Simulation summary

clean amorphous Al2O3 surface, ligand transfer O* + CF4 → O-CF3* + F*, which hands F to a top Al atom (originally bonded to 3 O), periodic surface cell, 1.11 nm² in area
functional: r2SCAN+rVV10
remark: one patch of a glass that a learned potential made
length of the newly formed F-Al bond in the product: 1.65 Å
length of the newly formed C-O bond in the product: 1.33 Å